a-InGaZnO (In:Ga:Zn = 5:1:3), O atom (neighbours In at 2.16 Å (which has 4 O), In at 2.17 Å (5 O), In at 2.23 Å (6 O), In at 2.23 Å (6 O); 3.74 Å from the defect) at an O vacancy (charge +1; the missing O was bonded to 4 In; nearest metals In at 2.0 Å, In at 2.3 Å, In at 2.4 Å, In at 2.6 Å and In at 3.7 Å) by LAK on r2SCAN geometries (remark: not checked against measurements; a learned potential made the glass; it may ionize in a larger cell; this form is never the stable one in HSE06) => isotropic component of the ¹⁷O hyperfine tensor -34.9 MHz, principal ¹⁷O hyperfine coupling constant of smallest magnitude -26.6 MHz, oxygen-17 principal hyperfine parameter A of intermediate magnitude -26.8 MHz, largest-magnitude ¹⁷O A-tensor principal component -51.4 MHz
amorphous indium-gallium oxide (2:1 In:Ga), O atom (neighbours Ga at 1.89 Å (which has 4 O), In at 2.16 Å (5 O), In at 2.31 Å (6 O), In at 2.35 Å (6 O); 2.71 Å from the defect) at an O vacancy (charge +1; the missing O was bonded to 1 In and 2 Ga; nearest metals Ga at 2.0 Å, In at 2.1 Å, Ga at 2.6 Å, Ga at 2.9 Å and In at 3.6 Å) by DFT-r2SCAN (remark: not checked against measurements; a learned potential made the glass; the structure isn't a minimum in HSE06; it may ionize in a larger cell; this form is never the stable one in HSE06) => isotropic component of the ¹⁷O hyperfine tensor -48.5 MHz, principal ¹⁷O hyperfine coupling constant of smallest magnitude -43.5 MHz, oxygen-17 principal hyperfine parameter A of intermediate magnitude -43.5 MHz, largest-magnitude ¹⁷O A-tensor principal component -58.6 MHz
amorphous In-Ga-Zn oxide (In:Ga:Zn = 5:1:6), O atom (neighbours Zn at 1.95 Å (which has 3 O), Zn at 2.15 Å (4 O), In at 2.18 Å (6 O), Zn at 2.20 Å (4 O); 2.6 Å from the defect) at an O vacancy holding one H (charge 0; as H on metal; the missing O was bonded to 2 In and 2 Zn; nearest metals Zn at 1.9 Å, Zn at 2.1 Å, In at 2.1 Å, In at 2.3 Å and In at 3.7 Å) by DFT-r2SCAN (remark: not checked against measurements; a learned potential made the glass; this form is never the stable one in HSE06) => isotropic component of the ¹⁷O hyperfine tensor -27.5 MHz, principal ¹⁷O hyperfine coupling constant of smallest magnitude -13.5 MHz, oxygen-17 principal hyperfine parameter A of intermediate magnitude -13.7 MHz, largest-magnitude ¹⁷O A-tensor principal component -55.3 MHz
a-InGaZnO (In:Ga:Zn = 1:3:6), O atom (neighbours Zn at 1.90 Å (which has 4 O), Zn at 1.94 Å (4 O), Zn at 1.99 Å (4 O), Zn at 2.27 Å (4 O); 2.21 Å from the defect) at an O vacancy (charge +1; the missing O was bonded to 1 Ga and 3 Zn; nearest metals Zn at 1.7 Å, Zn at 2.0 Å, Zn at 2.6 Å, Ga at 2.7 Å and Ga at 3.4 Å) by DFT-r2SCAN (remark: not checked against measurements; a learned potential made the glass; this form is never the stable one in HSE06) => isotropic component of the ¹⁷O hyperfine tensor -68.2 MHz, principal ¹⁷O hyperfine coupling constant of smallest magnitude -60.3 MHz, oxygen-17 principal hyperfine parameter A of intermediate magnitude -60.6 MHz, largest-magnitude ¹⁷O A-tensor principal component -83.8 MHz